Calculated properties

RPA+rSE@PBEsol//r2SCAN+rVV10 gives Si(100)-(2×1) with one H on each dimer atom and adsorbed Mo(CO)6 (coverage 0.85 per nm², intact) (remark: not checked against measurements) an Ead (negative values indicate attraction to the surface) of -0.43 eV.

optB88-vdW//rev-vdW-DF2 gives H2(ads) on PhEt/Mo(110) (PhEt coverage 1.1 nm⁻²) (1.75 nm² cell, PhEt: ethylbenzene) (remark: the same calculation in rev-vdW-DF2 missed its lab check on clean surfaces; it may split as it lands) an adsorption energy, with more negative values meaning stronger binding of -0.34 eV.

HSE06-D3//r2SCAN+rVV10 gives CoCp(CO)2 adsorbed on hydroxylated monoclinic HfO2(-111), with 2.3 terminal OH and 2.3 bridging OH per nm² (coverage 0.76 per nm², intact) (remark: not checked against measurements; a bond of the surface opens) an Ead (negative values indicate attraction to the surface) of -1.03 eV.

RPBE-D3//r2SCAN+rVV10 predicts that SiPh(OMe)3 adsorbed on amorphous SiO2 with 4.1 F per nm² (coverage 0.69 per nm², intact) (remark: not checked against measurements; one small patch, and a learned potential made the glass; the surface is metastable, as it has a lower form) has an Ead (negative values indicate attraction to the surface) of -0.71 eV.

rev-vdW-DF2//r2SCAN+rVV10 gives TiI4 adsorbed on the fluorinated α-Al2O3(0001) surface with a bridging F density of 15.3 nm⁻² (coverage 0.73 per nm², intact) (remark: not checked against measurements) an Ead (negative values indicate attraction to the surface) of -0.39 eV.